Calculated properties

Formula, Case, Functional, Remark, "Transition-state energy for polarization switching, relative to the initial polar state [meV per formula unit]"
polar orthorhombic (Pca21) Hf0.5Zr0.5O2 with Sc on 12.5% of the cation sites and Nb on 12.5% of the cation sites, "stress-free, one quasi-random Hf12Zr12Sc4Nb4O64 cell, lowest unconstrained path found for polarization reversal in 32 formula units", r2SCAN+rVV10, not checked against measurements, 48.6